First-principles data

crystal & space group & functional & theoretical Eg^dir (G0W0+SOC) [eV] & theoretical offset of the smallest direct gap above the band gap in G0W0 with SOC [eV] \\
\hline
BiF2Ga3O6 & Cmmm & G0W0@r2SCAN (with r2SCAN's spin-orbit coupling added) & 2.48 & 0.00 \\
wurtzite magnesium telluride & - & G0W0@r2SCAN (with r2SCAN's spin-orbit coupling added) & 3.82 & 0.00 \\